DFT results

ordered Hf₀.₇₅Ti₀.₂₅O₂ (space group #38), on the lattice of Hf3ZrO8
functional: SCAN
computed band gap: 2.9 eV

ZrGeSi4N8 (space group Pm), -3.6% biaxial strain in the (001) plane
functional: PBE
longest distance from N to its first shell of neighbours: 1.870 Å
strain normal to the (001) plane: 2.600 %

PbGeO2 (space group Cm), at 4 GPa
functional: rev-vdW-DF2
volume: 16 Å³ per atom

Fe2CoPd5 (space group P4/mmm)
functional: EAM (force field)
elastic constant C44: 88.34 GPa

As₃Ga₂In (space group #119), +1.6% biaxial strain in the (001) plane
functional: RPBE
remark: without LO-TO splitting
highest zone-center phonon frequency: 232 cm⁻¹

BaMnSb₂ (space group #139), at 8 GPa
functional: PBEsol
net magnetic moment: 0.0 μB per atom

CuInSe2 (space group P3m1), -1% biaxial strain in the (0001) plane
functional: SCAN
computed band gap: 0.0 eV
observed: CuInSe2 (phase not stated): band gap 1.03 eV (single crystal, band-to-band emission peak, p-type, photoluminescence)

YGa2AlN4 (space group Pm)
functional: PET-OMAD-S+D3(BJ) (machine-learned potential)
bulk modulus: 162 GPa